DFT results

LiCuGa₂S₄ (lithium copper gallium sulfide) (I4̄2m) / r2SCAN+D3(BJ)-ATM / volume: 18.8 Å³/atom
Sr₃TaVO₈ (strontium tantalum vanadium oxide) (R3m) / TM / energy of formation: -2.98 eV/atom
TbRu₂B₂ (terbium ruthenium boride) (I4/mmm) / DFT-PBEsol (remark: without LO-TO splitting) / top optical phonon: 565 cm-1
InAlB₂P₄ (Pmm2), at a pressure of 5 GPa / DFT-PBEsol (remark: doubtful: the gap is so narrow that the bands may be crossed or inverted) / theoretical smallest direct gap: 0.241 eV
MgZnCdSe₃ (magnesium zinc cadmium selenide) (P1) / DFT-r2SCAN (remark: without LO-TO splitting) / top optical phonon: 292 cm-1
CoPdAgIn intermetallic (Pmmm), strained +4.5% in shear between [001] and [010] / DFT-PBEsol (remark: doubtful: it relaxed to a cell whose proportions differ from the given one's by over 8%; without LO-TO splitting) / top optical phonon: 214 cm-1
FrCsPb₂F₆ (francium cesium lead fluoride) (Fm3̄m) / MS-PBEl / energy of formation: -2.38 eV/atom
ReIr₅ intermetallic (Cmmm) / DFT-PBEsol / bulk modulus: 387 GPa
InGe₂ (indium germanide) (C2/m) / DFT-HSE06 / volume: 21.3 Å³/atom
AgCu4 (I4/m) / SCAN+rVV10 (remark: doubtful: it includes the strain energy of another functional's geometry) / energy of formation: 0.08 eV/atom
HfZrSe₃Te (P3m1) / optPBE-vdW / volume: 27.8 Å³/atom
YNiBi intermetallic (P6₃/mmc) / DFT-PBEsol / shear modulus (Hill average): 29.27 GPa / Young's modulus (Hill average): 78.94 GPa / elastic constant C11: 148.9 GPa / elastic constant C12: 110.6 GPa / elastic constant C13: 59.10 GPa / elastic constant C33: 89.01 GPa
CdGePAs (R3m) / r2SCAN+SOC / density of states within about 0.2 eV of the Fermi level: 0.150 states/eV per atom / mean Fermi velocity: 3.447 10⁵ m/s
Ti2NiAg (P4mm) / DFT-r2SCAN (remark: without LO-TO splitting) / top optical phonon: 309 cm-1
ordered Hf₀.₅Zr₀.₅Mn₂ (F4̄3m) / PET-OMat-S (machine-learned potential) / bulk modulus: 142 GPa
Mg₂SnO₄ (magnesium orthostannate) (Pbam) / HSE06+BSE / refractive index at 589 nm with excitons: 1.939
BeCdZn₂Te₄ (beryllium cadmium zinc telluride) (R3m) / DFT-r2SCAN / density: 5.520 g/cm³ / mean distance to the nearest neighbour: 2.599 Å / lattice constant a: 4.312 Å / lattice constant c: 42.74 Å / mean distance from the Be site to its 4 nearest neighbours: 2.554 Å
RuSi (ruthenium monosilicide) (Pnma) / DFT-PBEsol / density of states within about 0.2 eV of the Fermi level: 0.657 states/eV per atom
ScAgCuIn intermetallic (F4̄3m) / DFT-HSE06 / density of states within about 0.2 eV of the Fermi level: 0.300 states/eV per atom / mean Fermi velocity: 7.320 10⁵ m/s / shear modulus (Hill average): 37.33 GPa / Young's modulus (Hill average): 98.97 GPa / elastic constant C11: 115.1 GPa / elastic constant C12: 84.23 GPa
Zr₃TiN₄O₂ (Amm2) / DFT-HSE06 (remark: doubtful: it includes the strain energy of another functional's geometry) / energy of mixing from Zr2N2O and Ti2N2O in the I4/mmm structure: 24.72 meV/atom
TiTa₂W intermetallic (C2) / DFT-HSE06 / density of states within about 0.4 eV of the Fermi level: 0.805 states/eV per atom / highest zone-centre vibration of the computed cell: 257.1 cm⁻¹ / energy of mixing from TiW3 and TiTa3 in the Immm structure: -57.47 meV/atom
Sn2Ge3S2Te3 (Cm) / DFT-PBEsol (remark: without LO-TO splitting) / top optical phonon: 231 cm-1
TiSi2Se6 (P-31m) / HISS / theoretical band gap: 0.00 eV
Rb₂TeBr₃Cl₃ (Cm) / r2SCAN+D3(BJ)-ATM / mean electronic relative permittivity: 3.441 / long-wavelength refractive index (mean over directions): 1.855